Calculated properties

PW91 gives a (010) slab of Al$_4$P$_3$As (space group Cm) (9.8 Å thick) an electron affinity χ of 4.5 eV.

HSE06@PBE predicts that the (010) surface of InGaAlP3 (space group Cm) (3.9 Å film) has an electron affinity χ of 3.4 eV.

As measured, InN (P63mc) has an electron affinity of 5.8 eV. r2SCAN+D3(BJ) predicts that a (11$\bar{2}$0) slab of indium(III) nitride (InN) (9.0 Å thick) has an electron affinity χ of 4.9 eV.

HSE predicts that a (11$\bar{2}$0) slab of CsRb$_3$IrCuC$_4$ (space group P3m1) (5.5 Å thick) has an electron affinity χ of 0.9 eV.

GGA-PBE predicts that the (11-20) surface of Cd2SSe (space group R-3m) (7.9 Å film) has an electron affinity χ of 4.9 eV.

DFT-LDA predicts that a sheet of GaTeCl (space group Pnnm) (2 layers) has an electron affinity χ of 4.4 eV.

GGA-PBEsol gives the (110) surface of zinc-blende TiC (space group F-43m) (6.7 Å film) an electron affinity χ of 3.5 eV.

GGA-PBE predicts that a (001) slab of wolframite-type nickel(II) tungstate (7.4 Å thick) has an electron affinity χ of 6.7 eV.

GGA-PBE predicts that a (11$\bar{2}$0) slab of Hg$_4$ZnSe$_5$ (space group R3m) (8.5 Å thick) has an electron affinity χ of 4.6 eV.

As measured, PbSe (Fm-3m) has an electron affinity of 4.2 eV. HSE06@PBE gives a (001) slab of clausthalite (lead(II) selenide) (9.3 Å thick) an electron affinity χ of 3.6 eV.

When PbTe (cubic, Fm-3m) is measured, the electron affinity is 4.6 eV (298 K). PBE0@PBE gives a (110) slab of rocksalt lead(II) telluride (space group Fm$\bar{3}$m) (11.6 Å thick) an electron affinity χ of 3.9 eV.

Experiment gives Bi2Te3 (R-3m) an electron affinity of 5.2 eV. DFT-LDA predicts that a sheet of Bi2Te3 (space group R-3m) (2 layers) has an electron affinity χ of 4.5 eV.